DFT results

Compound & Symmetry & Functional & Remark & ΔH_mix relative to TaTiNb4Si4 (P4/m) and TaTiHf4Si4 (P4/m) [meV atom⁻¹] \\
\hline
Nb2Hf2TiTaSi4 & P2/m & DFT (LDA) & doubtful: it includes the strain energy of another functional's geometry & -10.77 \\